Crystal	System	Method	Remark	¹⁷O quadrupolar coupling constant C_Q [MHz]
amorphous InGaZnO<sub>4</sub> (a-InGaZnO<sub>4</sub>)	O atom (bonded to 2 Ga and 1 Zn; 3.45 Å from the defect) at interstitial H (charge -1; as a hydroxyl; nearest metals Ga at 2.3 Å, In at 2.4 Å, Ga at 2.4 Å, Ga at 2.6 Å and In at 3.0 Å)	HSE06 on r2SCAN geometries	such values missed their lab check; a learned potential made the glass; metals trap two of the electrons, and in HSE06 such forms are almost never as stable as charge +1; includes a lasting rearrangement of the glass	4.92